First-principles data

formula; space group; method; Fermi velocity vF [10⁵ m/s]
potassium nickel arsenide K2Ni12As7; P-6; r²SCAN; 2.28